Computed values

We ran the study of a defect (r2SCAN, against HSE06's band edges) on interstitial Ti in Ti6Ga2O [Fm-3m] and found that its defect's formation energy in mid-gap, under the growth that favours it is 5.23 eV and its interstitial's formation energy in mid-gap, from its element is 5.11 eV.
In the lab, CaO2 (I4/mmm) shows a formation enthalpy of -652.7 kJ/mol (C11, 298.15 K). We ran DFT-HSE06 on CaO2 [I4/mmm, No. 139] and found that its energy of formation is -1.89 eV/atom.
We ran DFT-PBEsol on Rh7Ir3 [C2/m] and found that its volume is 13.7 Å³/atom.
When Sc7Ge2Te2 [Imm2, No. 44] is calculated with DFT-r2SCAN, the shear modulus is 42 GPa and the Young's modulus is 107 GPa.